Crystal & Symmetry & Case & Method & Computed minimum vertical band gap [eV] & measured \\
\hline
CsScTe2 & P63/mmc & - & RS-DDH & 2.135 & - \\
Bi$_2$PbO$_6$ & P-31m & in the unit cell of CaBi$_2$O$_6$ & DFT (PBEsol) & 0.816 & - \\
ZrBi$_2$Ag$_2$O$_4$Se$_2$ & I4/mmm & (001) biaxial strain, ε = +1.5% & r2SCAN meta-GGA & 1.245 & - \\
epsilon-indium sulfide & - & -0.75% [0001] uniaxial strain & r2SCANh & 1.895 & unstrained In2S3 (β, I41/amd): smallest direct gap 2.03 eV (300 K, optical) \\